Computed values

Formula; Space group; Case; Method; Remark; Result
Pt2SSe3; P3m1; -; LDA; -; density of states within about 0.4 eV of the Fermi energy 0.243 states/eV per atom
GaAl; R-3m; Pb substituting for Ga, 1 in 25; GGA-PBEsol; -; density of states within about 0.4 eV of the Fermi energy 0.389 states/eV per atom
rhombohedral Hf₂Ti₃CN₄; R3m; N_C× defect, 40-atom cell; GGA-PBEsol; -; density of states within about 0.4 eV of the Fermi energy 0.351 states/eV per atom
hexagonal BaFe₂Al₉; P6/mmm; Cu_Fe defect, 25% Cu; vdW-DF-C09; -; density of states within about 0.4 eV of the Fermi energy 0.321 states/eV per atom
orthorhombic WCuAl₄; Cmme; -; GGA-PBEsol; -; density of states within about 0.4 eV of the Fermi energy 0.460 states/eV per atom
triclinic CrTi₂ZrN₄; P1; Ru_Ti defect (site 2 of 2), 1 in 8; r²SCAN; -; "density of states within about 0.4 eV of the Fermi energy 0.367 states/eV per atom; near-EF spin polarization -8.06 %; total magnetic moment per cell 6.512 Bohr magnetons; highest spin magnetic moment among all atomic sites 2.203 Bohr magnetons"
ZrTiTe₂P; -; nanosheet; GGA-PBEsol; -; "density of states within about 0.4 eV of the Fermi energy 0.445 states/eV per atom; mixing energy relative to isostructural Ti₂Te₂P and Zr₂Te₂P sheets 24.71 meV per atom"
orthorhombic Ru₅Pt; Pmmn; -; LDA; -; density of states within about 0.4 eV of the Fermi energy 0.952 states/eV per atom
GeIn₂Te₄; -; I_Te defect (3-fold site) in a sheet, 1 in 16; GGA-PBEsol; -; density of states within about 0.4 eV of the Fermi energy 0.251 states/eV per atom
hexagonal MoNbS₂Se₂; P6̄m2; P_Se defect, 1 in 8; GGA-PBE; -; density of states within about 0.4 eV of the Fermi energy 0.399 states/eV per atom
monoclinic W₂Mo₂Ge₃Si₅; Pm; V_Mo× defect (next to 5 Ge and 5 Si), 24-atom cell; TPSS; -; density of states within about 0.4 eV of the Fermi energy 0.158 states/eV per atom
B1 HfN; -; -; AM05; -; density of states within about 0.4 eV of the Fermi energy 0.300 states/eV per atom
tetragonal RuNiAl₂; P4/mmm; Ru_Ni× defect, 32-atom cell; GGA-PBE; -; density of states within about 0.4 eV of the Fermi energy 0.425 states/eV per atom
trigonal HfZrTiN₃; P3m1; W_Ti defect, 1 in 4; GGA-PBEsol; -; density of states within about 0.4 eV of the Fermi energy 0.351 states/eV per atom
ScRu2; P63/mmc; neutral Ru vacancy (site 2 of 2), 36-atom cell; r²SCAN; -; density of states within about 0.4 eV of the Fermi energy 0.990 states/eV per atom
orthorhombic RuB₂; -; V_B× defect, 24-atom cell; r2SCAN+rVV10; -; density of states within about 0.4 eV of the Fermi energy 0.197 states/eV per atom
hexagonal MnB₂; P6/mmm; Cᵢ× defect, 24-atom cell; GGA-PBE; not the ground state; "density of states within about 0.4 eV of the Fermi energy 0.434 states/eV per atom; near-EF spin polarization -1.36 %; total magnetic moment per cell 12.16 Bohr magnetons; highest spin magnetic moment among all atomic sites 1.947 Bohr magnetons"
hexagonal CaCuP; P6₃/mmc; -; LDA; -; density of states within about 0.4 eV of the Fermi energy 0.199 states/eV per atom
hexagonal ZrWN₂; P6̄m2; V_N× defect (next to 2 W and 3 Zr), 32-atom cell; r²SCAN; -; density of states within about 0.4 eV of the Fermi energy 0.356 states/eV per atom
orthorhombic ordered Ta₀.₅Nb₀.₅N; Pmma; V_Nb× defect, 32-atom cell; LDA; -; density of states within about 0.4 eV of the Fermi energy 0.240 states/eV per atom
trigonal Ge₃C; P3m1; -; LDA; -; density of states within about 0.4 eV of the Fermi energy 0.154 states/eV per atom
A15 Nb₃In; -; Sn_In defect, 1 in 8; GGA-PBEsol; -; density of states within about 0.4 eV of the Fermi energy 1.277 states/eV per atom
trigonal NbWSe₃Te; P3m1; V_Te× defect, 24-atom cell; PW91; doubtful; density of states within about 0.4 eV of the Fermi energy 0.489 states/eV per atom
NiAs-type PtSn; -; -; TPSS; -; density of states within about 0.4 eV of the Fermi energy 0.380 states/eV per atom